Task: estimate the HSE06 ΔSCF on r²SCAN+rVV10 geometries result for a surface Hf atom (bonded to 6 O, and to N of the adsorbate; 3.3 Å below the adsorbate-free surface's top heavy atom) beside intact adsorbed NF3 on OH-terminated amorphous HfO2 (6.7 OH nm⁻²) (θ = 0.84 nm⁻²) (remark: its lab check passed, but had no case like this; one small patch, and a learned potential made the glass; less sure for a transition metal in a compound).
Answer: core-level Hf 4f7/2 binding-energy shift (relative to the substrate's own line) 0.30 eV

Task: estimate the harmonic transition-state theory on optB88-vdW//rev-vdW-DF2 result for H2* cracking to 2 atomic H* on a RhAl(110) slab with an Al/Rh mixed termination (remark: the same calculation in rev-vdW-DF2 missed its lab check on barriers; it probably has a faster way to split).
Answer: log10 of the backward rate constant in s⁻¹ (300 °C, per site at unit coverages) 9.1 and log10 of the reaction probability per collision from the gas (300 °C) 0.0